Calculated properties

formula & space group & theory & remark & ΔE_mix vs. C2 In2Ga4AsP3Sb2 and C2 In2Ga4AsP3Bi2 [meV per atom] \\
\hline
In2Ga4AsP3BiSb & C2 & optB86b-vdW & doubtful: it includes the strain energy of another functional's geometry & 2.381 \\